Simulation summary

1. BaPbGa<sub>4</sub>O<sub>8</sub> (space group Pm), on the lattice of BaPbAl4O8: r2SCAN meta-GGA CBM effective mass 0.47 mₑ